When aqueous-phase [Co(NH3)4(H2O)2]3+ (octahedral coordination, spin singlet) is calculated with ωB97M-V/SMD//B3LYP-D4 with no outer waters, the lowest Wiberg bond order from Co to ammonia is 0.41, the highest Wiberg bond order from Co to ammonia is 0.49 and the Wiberg bond order between Co and coordinated water is 0.27.